We ran r²SCAN on the (011) surface of orthorhombic Sc₂Ta₃Ge₄ (scandium tantalum germanide) (Pnma) and found that its electron work function is 4.06 eV.
When the (211) surface of tetragonal intermetallic HfAu₂ (I4/mmm) is calculated with r²SCAN, the electron work function is 4.57 eV.